Calculated properties

crystal, space group, system, functional, relative change in the (0001) interplanar spacing [%]
Sc₂SeTe₂, R3m, +2.4% biaxial strain in the (0001) plane, r2SCAN+rVV10, -1.464
palmierite-type Ba3Nb2O8, R-3m, -1% biaxial strain in the (0001) plane, DFT-r2SCAN, 0.684
Ti₆Al₃C₂N, P6₃22, +1.5% biaxial strain in the (0001) plane, DFT-r2SCAN, -0.711
NpBr3, P63/m, +0.8% biaxial strain in the (0001) plane, DFT-PBEsol, -0.885
NbGeC₂, P3m1, -2% biaxial strain in the (0001) plane, DFT-r2SCAN, 1.158
SnSi7C8, R3m, +2% biaxial strain in the (0001) plane, DFT-r2SCAN, -0.394
Ga₂Al₂N₃P, R3m, +1% biaxial strain in the (0001) plane, DFT-r2SCAN, -0.475
Co₂Ga₂Ge, P3̄m1, -1% biaxial strain in the (0001) plane, DFT-r2SCAN, 0.659
W₂MoSiC₄, P3m1, -2% biaxial strain in the (0001) plane, DFT-r2SCAN, 1.462
Sn₃S₃Se₂Te, P3m1, -1.6% biaxial strain in the (0001) plane, r2SCAN+D3(BJ), 1.250
MgMoF₆, P3̄1c, -0.8% biaxial strain in the (0001) plane, DFT-HSE06, 0.311
LaAgSeSO₈, P3m1, +1.2% biaxial strain in the (0001) plane, DFT-HSE06, -1.196
Cd₇STe₆, R3m, +0.5% biaxial strain in the (0001) plane, DFT-HSE06, -0.396
InSbS2, R3m, +0.75% biaxial strain in the (0001) plane, r2SCAN+rVV10, -0.804
Zr5Se8Te2, P3m1, -1% biaxial strain in the (0001) plane, r2SCAN+rVV10, 0.491
MoNi₇, P6̄m2, +0.5% biaxial strain in the (0001) plane, DFT-r2SCAN, -0.364
In₅GaP₆, P3m1, +1% biaxial strain in the (0001) plane, DFT-r2SCAN, -0.477
hexagonal tantalum disilicide, -, -1.5% biaxial strain in the (0001) plane, DFT-r2SCAN, 0.545
AlB2-type VB2, P6/mmm, -0.8% biaxial strain in the (0001) plane, DFT-r2SCAN, 0.391
ZrTaSTe₃, P3m1, +1.5% biaxial strain in the (0001) plane, r2SCAN+D3(BJ), -0.920
CuAgIrBr6, R3, -1.2% biaxial strain in the (0001) plane, r2SCAN+D3(BJ), 1.133
MoCo₃Si₄, R3, -1% biaxial strain in the (0001) plane, DFT-r2SCAN, 0.832
Zr₃S₃Se₂Te, P3m1, +0.8% biaxial strain in the (0001) plane, r2SCAN+D3(BJ), -0.429
Sn₃Ge₂Si, P3m1, -0.75% biaxial strain in the (0001) plane, DFT-r2SCAN, 0.385